With HSE06, we obtain for a (100)-oriented surface of Y₈ZnAl₂ (space group C2/m) (8.8 Å thick film) a calculated bandgap of 0.0 eV. Calculations on a (100)-oriented surface of BeGeN₂ (space group Pna2₁) (7.7 Å thick film) with PET-MAD-S 1.6 (machine-learned potential) yield a specific surface energy of 2.1 J m-2. Calculations on cadmium replacing zinc (Cd_Zn) (site 2 of 4) in Hg₂Zn₄S₃Se₃ (space group P1) (on 1 of 8 sublattice sites) with optB88-vdW (remark: doubtful: it includes the strain energy of another functional's geometry) yield a substitution energy E_sub of 0.3 eV. Calculations on a (001)-oriented surface of BaSiSe₃ (space group C2/m) (21.3 Å thick film) with HSE06 yield a valence band maximum below the vacuum level of 5.5 eV. Calculations on Ti3Rh2NiGaAl2 (space group Amm2) with TM (remark: doubtful: the average over energy may be far from the value at the Fermi level itself, and can even change the other way) yield a density of states within about 0.4 eV of the Fermi energy of 0.529 states/eV per atom. Calculations on InFe₃Ir₄O₁₄ (space group R3̄m) with PBEsol (remark: not the ground state; doubtful: the cell and its end members may not have kept one structure) yield an excess enthalpy over a mechanical mixture of Fd3̄m In₂Ir₂O₇ and Fd3̄m Fe₂Ir₂O₇ of -2.958 meV/atom. With HSE06, we obtain for Hf6Ga2N (space group Fm-3m) a density of states within about 0.4 eV of the Fermi energy of 0.582 states/eV per atom. With r2SCAN, we obtain for a (101)-oriented surface of BaCo₂B₂ (space group I4/mmm) (13.7 Å thick film) a specific surface energy of 1.7 J m-2. With HISS, we obtain for TaNbP4 (space group P1) a cell volume per atom of 16 Å3/atom. With MACE-MPA-0 (machine-learned potential), we obtain for a neutral phosphorus-site vacancy (V_P) in SrPd₂GeP (space group I4mm) (25-atom supercell, referenced to the pure elements) an E_form of 1.6 eV. Calculations on nickel replacing platinum (Ni_Pt) in ScHfPt (space group Pnma) (on 1 of 8 sublattice sites) with PBEsol yield a substitution energy E_sub of 1.7 eV. Calculations on Sn3SiO8 (space group C222) with PBEsol yield a cell volume per atom of 12 Å3/atom.